Computed values

Calculations on a slab model of the orthorhombic Pca21 HfO2 (011) surface (free-standing, 8 cation layers) (polar axis along c, 5 H2O adsorbed on each surface per 37 Å² cell) with LDA on r²SCAN+rVV10 geometries (remark: the same calculation in r2SCAN+rVV10 missed its lab check; includes the effect of the field from its faces' net charge; the bare film is only metastable) yield a total-energy change on adsorption per H2O added to the pristine slab (negative if stabilizing) of -1.529 eV.

With r²SCAN on r²SCAN+rVV10 geometries, we obtain for a slab model of the orthorhombic Pca21 ZrO2 (101) surface (free-standing, 8 cation layers) (Ps along c, 1 × (F⁻ adsorbed on the + face, F replacing O on the − face) per cell of area 37 Å²) (remark: not checked against measurements; the bare film is only metastable) an energy change relative to the clean slab per surface charge pair added, with HF uptake and H2O release (negative if favourable) of -4.209 eV.